{"compound": "W2Zr3", "space_group": "I4/mmm", "system": "+1.6% strain along [001], no Poisson relaxation", "method": "MACE-MPA-0 (machine-learned potential)", "energy relative to the unstrained cell [meV/atom]": 2.281, "uniaxial stress, positive in tension [GPa]": 2.276}
{"compound": "GaAlIn8P6Sb4", "space_group": "C2", "method": "HSE", "calculated band gap [eV]": 0.6}
{"compound": "Pt2CoCr", "space_group": "P4/mmm", "method": "HSE", "density of states within about 0.2 eV of the Fermi level [states/eV per atom]": 0.503, "spin polarisation near the Fermi level [%]": 32.04, "largest spin moment on one atom [μB]": 3.451}
{"compound": "La6Sb3PSe2", "space_group": "C2/m", "system": "fixed La6As3PSe2 cell", "method": "r²SCAN", "elastic Debye temperature [K]": 273.8}